Relaxed structures from a DFT study of SiH(NMe2)3 adsorbed on α-cristobalite SiO2(101) with 4.9 F per nm²

They can include metastable forms and reference structures, such as a clean host or a free molecule. Learned potentials proposed many of the starting structures, and made any amorphous part.

A slab (C6F8H27N3O56Si33), relaxed in r2SCAN+rVV10 with the first 40 atoms held:
133
Lattice="12.8567 0 0 -2.0524 12.6918 0 0 0 29" pbc="T T F"
H 7.08 2.814 5
H 3.353 5.987 5
H -0.375 9.16 5
H 8.755 12.333 5
H 1.73 0.184 5.474
H 10.859 3.357 5.474
H 7.132 6.53 5.474
H 3.405 9.703 5.474
O 5.86 1.102 6.332
O 2.133 4.275 6.332
O 11.262 7.448 6.332
O 7.535 10.621 6.332
Si 6.589 2.542 6.355
Si 2.862 5.715 6.355
Si -0.866 8.888 6.355
Si 8.264 12.061 6.355
Si 2.254 0.294 6.843
O 9.267 0.518 6.773
Si 11.383 3.467 6.843
O 5.539 3.691 6.773
Si 7.656 6.64 6.843
O 1.812 6.864 6.773
Si 3.929 9.813 6.843
O 10.941 10.037 6.773
O 0 2.816 6.898
O 9.129 5.989 6.898
O 5.402 9.162 6.898
O 1.675 12.335 6.898
Si 5.232 0.017 7.345
O 2.383 1.84 7.29
Si 1.505 3.19 7.345
O 11.512 5.013 7.29
Si 10.634 6.363 7.345
O 7.785 8.186 7.29
Si 6.907 9.536 7.345
O 4.058 11.358 7.29
O 7.806 2.577 7.414
O 4.078 5.75 7.414
O 0.351 8.923 7.414
O 9.48 12.096 7.414
Si 9.105 1.719 7.848
Si 5.375 4.892 7.844
Si 1.649 8.064 7.845
Si 10.778 11.237 7.844
O 10.408 2.674 7.865
O 6.68 5.846 7.866
O 2.953 9.019 7.866
O -0.775 12.192 7.866
O 5.26 0.64 8.838
O 1.533 3.827 8.83
O 10.666 6.997 8.832
O 6.94 10.159 8.835
O 8.917 1.134 9.339
O 5.161 4.298 9.326
O 1.448 7.47 9.33
O 10.574 10.636 9.326
Si 4.7 0.36 10.325
O 0.235 2.101 10.29
Si 0.972 3.54 10.313
O 9.366 5.265 10.28
Si 10.099 6.705 10.314
O 5.625 8.45 10.314
Si 6.372 9.884 10.319
O 1.896 11.621 10.31
O 3.657 1.52 10.738
O -0.078 4.691 10.732
O 9.052 7.859 10.732
O 5.328 11.045 10.715
Si 9.505 1.284 10.84
Si 5.775 4.449 10.814
Si 2.048 7.62 10.824
Si -1.679 10.787 10.818
O 10.981 0.635 10.93
O 7.245 3.792 10.864
O 3.517 6.958 10.905
O -0.21 10.124 10.898
O 5.922 6.001 11.234
O 2.192 9.173 11.244
O -1.531 12.342 11.227
Si 12.503 0.995 11.303
O 9.637 2.836 11.268
Si 8.747 4.174 11.295
Si 5.029 7.335 11.31
Si 1.298 10.507 11.308
O 5.904 0.385 11.398
O 2.181 3.577 11.378
O 11.305 6.739 11.387
O 7.58 9.913 11.389
O 8.52 0.487 11.827
Si 3.488 2.733 11.79
O 4.785 3.68 11.824
Si -0.241 5.897 11.793
O 1.057 6.846 11.828
Si 8.889 9.066 11.793
O 10.188 10.015 11.826
Si 5.167 12.238 11.795
F 8.782 4.809 12.732
F -0.249 1.575 12.761
F 5.078 7.899 12.777
F 1.341 11.083 12.771
F 3.27 2.158 13.232
F -0.44 5.312 13.233
F 8.69 8.479 13.232
F 4.98 11.61 13.218
H 6.989 2.494 13.532
H 10.428 0.628 13.961
H 10.901 3.058 13.983
H 6.101 4.617 13.968
H 5.242 1.069 14.281
H 7.056 5.931 14.678
H 9.038 0.021 14.879
C 9.838 0.76 14.879
Si 7.614 2.434 14.889
C 10.325 3.118 14.915
C 6.514 5.001 14.901
N 9.294 2.099 14.969
H 9.886 4.111 14.977
C 5.495 0.699 15.275
H 3.352 12.298 15.258
N 7.381 4.016 15.507
N 6.841 1.094 15.631
H 5.67 5.258 15.558
H 10.509 0.548 15.722
H 11.037 2.997 15.742
H 4.745 1.088 15.979
H 8.476 5.359 16.713
C 7.899 4.427 16.794
C 7.254 0.573 16.918
H 5.204 12.167 16.911
H 8.262 0.911 17.161
H 8.562 3.66 17.201
H 7.093 4.601 17.521
H 6.582 0.895 17.726

A slab (C6F8H27N3O56Si33), relaxed in r2SCAN+rVV10 with the first 40 atoms held:
133
Lattice="12.8567 0 0 -2.0524 12.6918 0 0 0 29" pbc="T T F"
H 7.08 2.814 5
H 3.353 5.987 5
H -0.375 9.16 5
H 8.755 12.333 5
H 1.73 0.184 5.474
H 10.859 3.357 5.474
H 7.132 6.53 5.474
H 3.405 9.703 5.474
O 5.86 1.102 6.332
O 2.133 4.275 6.332
O 11.262 7.448 6.332
O 7.535 10.621 6.332
Si 6.589 2.542 6.355
Si 2.862 5.715 6.355
Si -0.866 8.888 6.355
Si 8.264 12.061 6.355
Si 2.254 0.294 6.843
O 9.267 0.518 6.773
Si 11.383 3.467 6.843
O 5.539 3.691 6.773
Si 7.656 6.64 6.843
O 1.812 6.864 6.773
Si 3.929 9.813 6.843
O 10.941 10.037 6.773
O 0 2.816 6.898
O 9.129 5.989 6.898
O 5.402 9.162 6.898
O 1.675 12.335 6.898
Si 5.232 0.017 7.345
O 2.383 1.84 7.29
Si 1.505 3.19 7.345
O 11.512 5.013 7.29
Si 10.634 6.363 7.345
O 7.785 8.186 7.29
Si 6.907 9.536 7.345
O 4.058 11.358 7.29
O 7.806 2.577 7.414
O 4.078 5.75 7.414
O 0.351 8.923 7.414
O 9.48 12.096 7.414
Si 9.104 1.718 7.846
Si 5.377 4.892 7.845
Si 1.649 8.065 7.845
Si 10.778 11.237 7.845
O 10.408 2.674 7.865
O 6.68 5.848 7.865
O 2.953 9.019 7.866
O -0.774 12.192 7.866
O 5.253 0.645 8.834
O 1.534 3.821 8.833
O 10.665 6.997 8.832
O 6.934 10.161 8.836
O 8.907 1.124 9.331
O 5.184 4.298 9.33
O 1.446 7.471 9.33
O 10.574 10.643 9.33
Si 4.686 0.366 10.319
O 0.215 2.107 10.293
Si 0.961 3.541 10.314
O 9.341 5.28 10.278
Si 10.09 6.713 10.311
O 5.609 8.462 10.314
Si 6.363 9.892 10.321
O 1.878 11.628 10.303
O 3.647 1.529 10.732
O -0.083 4.701 10.72
O 9.049 7.875 10.722
O 5.326 11.055 10.725
Si 9.5 1.282 10.828
Si 5.772 4.46 10.828
Si 2.039 7.625 10.826
Si -1.687 10.797 10.825
O 10.97 0.622 10.918
O 7.241 3.801 10.928
O 3.507 6.963 10.914
O -0.22 10.131 10.912
O 9.644 2.839 11.232
O 5.916 6.016 11.236
O 2.184 9.18 11.241
O -1.538 12.352 11.237
Si 12.485 0.999 11.305
Si 8.758 4.178 11.302
Si 5.019 7.346 11.314
Si 1.291 10.515 11.308
O 5.89 0.386 11.388
O 2.161 3.57 11.39
O 11.291 6.738 11.389
O 7.571 9.917 11.392
O 8.509 0.504 11.825
Si 3.478 2.735 11.794
O 4.761 3.7 11.82
Si -0.251 5.899 11.789
O 1.042 6.855 11.828
Si 8.882 9.074 11.791
O 10.176 10.028 11.831
Si 5.157 12.255 11.797
F 8.863 4.786 12.748
F 12.563 1.584 12.763
F 5.071 7.913 12.78
F 1.347 11.094 12.77
F 3.278 2.155 13.235
F -0.448 5.302 13.225
F 8.685 8.476 13.226
F 4.964 11.639 13.226
H 6.577 2.014 13.54
H 10.188 1.085 13.881
H 9.698 2.762 14.205
H 5.635 4.282 14.155
H 4.97 0.328 14.272
H 6.863 5.56 14.271
C 9.818 1.775 14.653
C 6.368 4.746 14.818
Si 7.072 2.103 14.95
H 6.977 11.944 15.049
N 8.571 1.31 15.219
N 7.326 3.762 15.275
C 4.936 0.355 15.361
H 10.605 1.848 15.416
H 8.947 5.058 15.64
H 3.899 0.552 15.658
H 5.818 5.198 15.655
H 3.154 12.045 15.729
C 6.624 12.676 15.789
N 5.818 1.384 15.865
C 8.327 4.315 16.16
H 5.654 12.342 16.153
H 8.977 3.527 16.538
H 7.332 12.665 16.628
H 7.865 4.817 17.022
C 5.774 1.535 17.304
H 4.756 1.767 17.64
H 6.427 2.353 17.617
H 6.097 0.624 17.831

A slab (C6F8H27N3O56Si33), relaxed in r2SCAN+rVV10 with the first 40 atoms held:
133
Lattice="12.8567 0 0 -2.0524 12.6918 0 0 0 29" pbc="T T F"
H 7.08 2.814 5
H 3.353 5.987 5
H -0.375 9.16 5
H 8.755 12.333 5
H 1.73 0.184 5.474
H 10.859 3.357 5.474
H 7.132 6.53 5.474
H 3.405 9.703 5.474
O 5.86 1.102 6.332
O 2.133 4.275 6.332
O 11.262 7.448 6.332
O 7.535 10.621 6.332
Si 6.589 2.542 6.355
Si 2.862 5.715 6.355
Si -0.866 8.888 6.355
Si 8.264 12.061 6.355
Si 2.254 0.294 6.843
O 9.267 0.518 6.773
Si 11.383 3.467 6.843
O 5.539 3.691 6.773
Si 7.656 6.64 6.843
O 1.812 6.864 6.773
Si 3.929 9.813 6.843
O 10.941 10.037 6.773
O 0 2.816 6.898
O 9.129 5.989 6.898
O 5.402 9.162 6.898
O 1.675 12.335 6.898
Si 5.232 0.017 7.345
O 2.383 1.84 7.29
Si 1.505 3.19 7.345
O 11.512 5.013 7.29
Si 10.634 6.363 7.345
O 7.785 8.186 7.29
Si 6.907 9.536 7.345
O 4.058 11.358 7.29
O 7.806 2.577 7.414
O 4.078 5.75 7.414
O 0.351 8.923 7.414
O 9.48 12.096 7.414
Si 9.104 1.718 7.845
Si 5.376 4.892 7.843
Si 1.65 8.065 7.848
Si 10.778 11.237 7.845
O 10.408 2.673 7.866
O 6.68 5.845 7.866
O 2.954 9.02 7.865
O -0.774 12.191 7.866
O 5.269 0.647 8.832
O 1.534 3.814 8.836
O 10.66 6.99 8.834
O 6.94 10.168 8.833
O 8.903 1.124 9.331
O 5.168 4.291 9.324
O 1.452 7.482 9.338
O 10.569 10.644 9.33
Si 4.7 0.352 10.312
O 0.227 2.097 10.309
Si 0.976 3.53 10.323
O 9.37 5.269 10.318
Si 10.107 6.708 10.322
O 5.654 8.431 10.289
Si 6.381 9.873 10.317
O 1.91 11.605 10.277
O 3.649 1.502 10.724
O -0.069 4.686 10.738
O 9.057 7.86 10.737
O 5.327 11.021 10.736
Si 9.502 1.269 10.826
Si 5.78 4.434 10.813
Si 2.055 7.624 10.834
Si -1.68 10.79 10.822
O 10.973 0.609 10.904
O 7.253 3.778 10.874
O 3.53 6.976 10.893
O -0.21 10.13 10.886
O 5.921 5.985 11.236
O -1.535 12.343 11.245
Si 12.483 0.987 11.309
O 9.646 2.82 11.253
Si 8.755 4.157 11.307
Si 5.044 7.33 11.299
O 2.187 9.177 11.266
Si 1.298 10.515 11.294
O 5.903 0.377 11.388
O 2.186 3.552 11.39
O 11.321 6.749 11.382
O 7.589 9.914 11.387
O 8.512 0.489 11.827
Si 3.498 2.708 11.79
O 4.805 3.642 11.817
Si -0.233 5.896 11.795
O 1.066 6.836 11.826
Si 8.895 9.067 11.797
O 10.195 10.013 11.832
Si 5.163 12.229 11.794
F 1.331 11.143 12.737
F 12.532 1.565 12.772
F 8.775 4.73 12.771
F 5.125 7.924 12.751
F 3.311 2.106 13.225
F -0.462 5.31 13.229
F 8.69 8.481 13.237
F 4.965 11.646 13.235
H 3.093 5.582 13.578
H 0.737 8.776 13.895
H 5.324 5.089 14.005
H 3.1 9.624 13.969
H 1.801 3.73 14.359
H 6.478 6.222 14.73
H 0.34 7.331 14.845
C 0.958 8.228 14.822
C 5.63 5.555 14.943
Si 2.928 6.259 14.902
N 2.361 7.88 14.914
C 3.219 9.049 14.895
H 4.263 8.757 14.977
H 0.345 3.779 15.356
C 1.426 3.966 15.354
N 4.524 6.277 15.527
H 5.994 4.758 15.607
N 1.702 5.348 15.684
H 0.657 8.879 15.654
H 2.976 9.724 15.727
H 1.889 3.265 16.064
H 5.681 7.566 16.734
C 4.841 6.862 16.813
H 0.052 5.633 16.961
C 1.145 5.74 16.962
H 1.381 6.783 17.178
H 3.983 7.413 17.204
H 5.119 6.097 17.551
H 1.535 5.125 17.785

A slab (C6F8H27N3O56Si33), relaxed in r2SCAN+rVV10 with the first 40 atoms held:
133
Lattice="12.8567 0 0 -2.0524 12.6918 0 0 0 29" pbc="T T F"
H 7.08 2.814 5
H 3.353 5.987 5
H -0.375 9.16 5
H 8.755 12.333 5
H 1.73 0.184 5.474
H 10.859 3.357 5.474
H 7.132 6.53 5.474
H 3.405 9.703 5.474
O 5.86 1.102 6.332
O 2.133 4.275 6.332
O 11.262 7.448 6.332
O 7.535 10.621 6.332
Si 6.589 2.542 6.355
Si 2.862 5.715 6.355
Si -0.866 8.888 6.355
Si 8.264 12.061 6.355
Si 2.254 0.294 6.843
O 9.267 0.518 6.773
Si 11.383 3.467 6.843
O 5.539 3.691 6.773
Si 7.656 6.64 6.843
O 1.812 6.864 6.773
Si 3.929 9.813 6.843
O 10.941 10.037 6.773
O 0 2.816 6.898
O 9.129 5.989 6.898
O 5.402 9.162 6.898
O 1.675 12.335 6.898
Si 5.232 0.017 7.345
O 2.383 1.84 7.29
Si 1.505 3.19 7.345
O 11.512 5.013 7.29
Si 10.634 6.363 7.345
O 7.785 8.186 7.29
Si 6.907 9.536 7.345
O 4.058 11.358 7.29
O 7.806 2.577 7.414
O 4.078 5.75 7.414
O 0.351 8.923 7.414
O 9.48 12.096 7.414
Si 9.105 1.718 7.845
Si 5.376 4.891 7.845
Si 1.649 8.065 7.845
Si 10.778 11.238 7.845
O 10.408 2.674 7.865
O 6.68 5.846 7.866
O 2.953 9.019 7.866
O -0.774 12.192 7.865
O 5.261 0.641 8.836
O 1.537 3.821 8.833
O 10.668 6.992 8.833
O 6.932 10.161 8.836
O 8.906 1.122 9.328
O 5.176 4.297 9.331
O 1.446 7.471 9.331
O 10.573 10.649 9.33
Si 4.698 0.364 10.322
O 0.23 2.094 10.287
Si 0.968 3.531 10.314
O 9.341 5.282 10.29
Si 10.094 6.712 10.314
O 5.604 8.455 10.303
Si 6.367 9.882 10.32
O 1.901 11.621 10.315
O 3.654 1.525 10.728
O -0.08 4.687 10.726
O 9.053 7.871 10.72
O 5.333 11.048 10.735
Si 9.504 1.284 10.823
Si 5.772 4.452 10.827
Si 2.039 7.62 10.827
Si -1.683 10.797 10.824
O 10.972 0.624 10.909
O 7.241 3.791 10.914
O 3.508 6.956 10.912
O -0.213 10.137 10.897
O 9.652 2.842 11.221
O 5.914 6.008 11.24
O 2.184 9.172 11.249
Si 12.485 0.997 11.306
Si 8.755 4.172 11.3
Si 5.019 7.341 11.307
Si 1.295 10.511 11.312
O -1.54 12.348 11.251
O 5.902 0.398 11.395
O 2.172 3.565 11.389
O 11.298 6.73 11.389
O 7.569 9.892 11.392
O 8.501 0.526 11.823
Si 3.485 2.726 11.793
O 4.779 3.681 11.832
Si -0.247 5.889 11.791
O 1.047 6.843 11.828
Si 8.889 9.067 11.796
O 10.19 10.009 11.821
Si 5.167 12.254 11.797
F 12.557 1.614 12.751
F 8.821 4.755 12.76
F 5.075 7.919 12.77
F 1.335 11.085 12.775
F 3.286 2.134 13.23
F -0.445 5.295 13.228
F 8.713 8.453 13.226
F 4.963 11.664 13.236
H 8.227 11.602 13.521
H 8.641 2.253 13.942
H 10.398 2.02 14.089
H 10.631 10.982 14.192
H 6.603 9.864 14.263
H -1.175 12.408 14.32
C 9.454 1.995 14.638
C -1.9 11.783 14.859
Si 8.229 12.053 14.949
N 9.24 0.696 15.234
H 7.128 0.811 15.264
C 6.74 9.742 15.338
N 9.821 12.561 15.306
H 9.49 2.79 15.396
H 7.05 8.706 15.521
H 0.017 1.692 15.65
H -1.37 11.317 15.702
H 5.759 9.888 15.816
N 7.735 10.671 15.828
C 7.976 0.596 15.93
C 12.24 0.964 16.175
H 5.79 12.284 16.331
H 11.348 1.478 16.532
H 7.927 1.309 16.764
H -0.055 0.609 17.051
C 8.009 10.539 17.242
H 8.342 9.521 17.479
H 8.8 11.23 17.538
H 7.123 10.748 17.862
